Computed values

When the Si_As-Si_As associate in GaAs (charge -1, spin 1/2, about C2v symmetry, nucleus: As with 4 Ga at 2.44 to 2.48 Å, 4.01 Å from the atom with the most spin, mean of 4 alike) is calculated with PBEsol on HSE06 geometries (remark: probably depends on the cell's size), the eQV_zz/h at the ⁷⁵As nucleus is -12.6 MHz and the N↑ − N↓ in the atom's Voronoi cell is 0.015 electrons.